Computed values

Formula, Symmetry, Case, Functional, Remark, Result
amorphous oxide with a metal composition of In:Ga:Zn = 1:4:1, -, "Ga atom (bonded to 5 O; 3.43 Å from the defect) at an O vacancy (charge 0; the missing O was bonded to 1 In and 3 Ga; nearest metals Ga at 1.5 Å, Ga at 2.0 Å, Ga at 2.4 Å, In at 2.5 Å and Ga at 3.2 Å)", r2SCAN meta-GGA, not checked against measurements; a learned potential made the glass; with the core hole its sign may differ, initial-state gallium 1s core-electron binding energy minus its mean value in the film without defects 0.27 eV; initial-state Ga 1s core-level binding energy shift relative to the same atom in the defect-free structure 0.20 eV
4H-silicon carbide, P6_3mc, "manganese at an interstitial site, 4H polytype, charge +1", PBEsol (partly with r2SCAN force constants) + T-matrix, not checked against measurements; the defect's scattering is probably a little low; a charged defect's resonance can depend on the cell's size, "minimum resonant phonon-scattering frequency, sharp or broad, from the phase shifts δ(ω) 9.3 THz"
gaseous PdCl2(tmeda)⁺, -, cation of: dichloro(tetramethylethylenediamine)palladium, ωB97M-V//ωB97X-D3(BJ), -, ground-state 2S + 1 value 2
cubic cadmium telluride, F-43m, "silver interstitial at the Te-core 30-degree Shockley partial, Burgers vector 1/6⟨112⟩, line along ⟨110⟩, glide plane (111), lowest core structure found, one defect per 18.5 Å of line", r2SCAN meta-GGA, -, "shortest bond length of Ag at the dislocation core in the +1 charge state 2.64 Å; Löwdin atomic charge of Ag at the dislocation core (defect charge state +1) 0.35 e; separation between the most favourable binding site and the centre of the dislocation core in charge state +1 1.8 Å; percentage excess in Voronoi volume, in the pristine core, at its preferred site in charge state +1 -0.2 %"
bare Pt(111) substrate, -, "ordered monolayer of the carboxylic acid C7H5F9O2 (R-COOH → RCOO* + ½ H2, R = 1H,1H,2H,2H-perfluorohexyl), 3.75 molecules per nm², 1 per cell", optB88-vdW on rev-vdW-DF2 geometries, not checked against measurements; noisy by about 0.05 eV, bare-substrate work function 5.98 eV
amorphous Ga-Zn-O with Ga:Zn = 1:2, -, "Zn atom (neighbours O at 1.88 and 1.98 Å; H at 1.53 Å; nearest metal Zn at 3.15 Å; 1.53 Å from the defect) at an O vacancy with one H 2.4 Å away (charge -1; as H on metal; the missing O was bonded to 1 Ga and 3 Zn; the metals nearest to the vacant site are Zn at 1.6 Å, Ga at 1.8 Å, Zn at 2.0 Å, Zn at 2.5 Å and Zn at 3.5 Å)", HSE06 on r2SCAN geometries, "such values missed their lab check; a learned potential made the glass; metals trap two of the electrons, and in HSE06 such forms are almost never as stable as charge +1", electric quadrupole interaction constant C_Q(⁶⁷Zn) 56.6 MHz; asymmetry η_Q of the quadrupole coupling tensor 0.70
c-indium oxide, -, "hydrogen at an interstitial site adjacent to nitrogen on the oxygen site, net spin 1 μB at charge +3 and 0 μB at charge +2, in a metastable form at charge +2", HSE06 hybrid DFT, it has rearranged away from the named sites; one charge is never the lowest (negative U); the pair isn't bound at some charges, ε(3+/2+) − E_v 1.31 eV; E_c − ε(3+/2+) 1.30 eV
bare monoclinic HfO2(-111), -, "surface Hf atom (bonded to 6 O, and to O of the adsorbate; 1.3 Å below the adsorbate-free surface's top heavy atom) beside reacted SiMe3(OH) (split into C3H9OSi (on Hf) and H (on O)), coverage 0.76 per nm²", r2SCAN+rVV10, other products may be lower, minimum bond distance r_min(Hf–O) 2.08 Å; d_max(Hf–O) 2.31 Å; Hf–O(ads) bond length 1.99 Å